Simulation summary

According to r2SCAN+rVV10, WZ Al0.86Sc0.14N(0001) between N-terminated WN(0001) plates with no voltage across them (8 cation planes thick, ordered alloy with zigzag chains of the rarer cation, NiAs-type WN strained to fit the film, abrupt single-domain model, at the interface that the polarization points away from) (remark: not checked against measurements; an electrode reconstructed) has an areal density of contacts from the film's N to the electrode's N of 6.6 per nm², a shortest length of contacts from the film's N to the electrode's N of 1.43 Å, a mean length of contacts from the film's N to the electrode's N of 1.44 Å, an areal density of contacts from the film's Al to the electrode's N of 3.3 per nm², a shortest length of contacts from the film's Al to the electrode's N of 2.08 Å and a mean length of contacts from the film's Al to the electrode's N of 2.10 Å.